Computed values

When L10 PdPt [P4/mmm] is calculated with DFT-PBEsol, the energy of mixing from Pt and Pd in the Fm-3m structure is -27.27 meV/atom.
We ran DFT-PBEsol on L12 Pd3Pt [Pm-3m] (remark: doubtful) and found that its energy of mixing from Pt and Pd in the Fm-3m structure is -18.68 meV/atom.